Crystal	System	Theory	Remark	Isotropic ¹⁷O hyperfine coupling a [MHz]	Axial ¹⁷O hyperfine coupling b (A∥ = a + 2b) [MHz]	Quadrupole coupling eQVzz/h of ¹⁷O [MHz]	Net spin on the atom (in its Voronoi cell) [electrons]
monoclinic HfO2	complex of a carbon substitutional on oxygen and a tin substitutional on hafnium, charge -1, spin 1/2, on the O site with 4 Hf at a mean 2.20 Å, about C1 symmetry, nucleus: O with 3 Hf at 2.08 to 2.26 Å and 1 Sn at 2.34 Å, 2.71 Å from the atom with the most spin	DD-PBE0 on HSE06 geometries	this charge is never the stable one	-13.9	-4.13	-1.13	0.026